Calculated properties

[GGA-PBEsol] P21/c Hf0.5Zr0.5O2 with 3.12% of the cations replaced by Zn, charge-balanced by O vacancies at 1.56% site concentration, in-plane lattice fixed to the polar phase's (111) plane at +2% biaxial strain, most stable orientation of this phase, one Zr16Hf15ZnO63 special quasirandom structure (remark: not checked against measurements): total energy difference with respect to the Pca2_1 ferroelectric film = -19.1 meV per formula unit
[GGA-PBEsol] t-ZrO2:Sc (P42/nmc) with 12.5% Sc on the cation sublattice and 3.12% charge-compensating V_O on the O sublattice, in-plane lattice fixed to the polar phase's (001) plane at -2% biaxial strain, most stable orientation of this phase, one Zr28Sc4O62 special quasirandom structure (remark: the same calculation in r2SCAN+rVV10 missed its lab check; the polar phase is strongly distorted): total energy difference with respect to the Pca2_1 ferroelectric film = -25.7 meV per formula unit
[r²SCAN] antipolar Pbca-Hf0.5Zr0.5O2 with 6.25% of the host cations replaced by strontium and 3.12% of the oxygen sites left vacant to compensate, in-plane lattice fixed to the polar phase's (001) plane at -2% biaxial strain, most stable orientation of this phase, one Hf15Zr15Sr2O62 special quasirandom structure (remark: not checked against measurements): total energy difference with respect to the Pca2_1 ferroelectric film = -48.7 meV per formula unit
[HSE06 on r²SCAN+rVV10 geometries] polar orthorhombic (Pca21) ZrO2 with La on 6.25% of the cation sites and compensating vacancies on 1.56% of the O sites, clamped to the polar phase's (001) plane at -1% biaxial strain, in its own lowest orientation, one quasi-random Zr30La2O63 cell (remark: not checked against measurements): total energy difference with respect to the Pca2_1 ferroelectric film = 0.0 meV per formula unit
[DFT-LDA] tetragonal (P42/nmc) HfO2 with Gd on 12.5% of the cation sites and compensating vacancies on 3.12% of the O sites, clamped to the polar phase's (111) plane at -2% biaxial strain, in its own lowest orientation, one quasi-random Hf28Gd4O62 cell (remark: the same calculation in r2SCAN+rVV10 missed its lab check; the tetragonal cell is distorted, and is tetragonal only on average): total energy difference with respect to the Pca2_1 ferroelectric film = -36.7 meV per formula unit
[HSE06 on r²SCAN+rVV10 geometries] P21/c HfO2 with 12.5% of the cations replaced by Y, charge-balanced by O vacancies at 3.12% site concentration, in-plane lattice fixed to the polar phase's (001) plane at +2% biaxial strain, most stable orientation of this phase, one Hf28Y4O62 special quasirandom structure (remark: not checked against measurements): total energy difference with respect to the Pca2_1 ferroelectric film = -65.9 meV per formula unit